1. InPdPtSc [F-43m, #216], (110) slab, 4.6 Å thick film: hybrid DFT (HSE06) WF 3.83 eV
2. W4Mo4Cr [Fmmm], (010) surface, 9.3 Å film: hybrid DFT (HSE06) WF 4.27 eV